| formula | symmetry | method | frequency of the lowest Γ-point optical mode [cm-1] | highest phonon frequency at Γ with the non-analytical term correction [cm-1] | mean polar phonon frequency [cm-1] |
|---|---|---|---|---|---|
| hexagonal LiSe7SiY3 | P63, #173 | r2SCAN+rVV10 | 47 | 450 | 125 |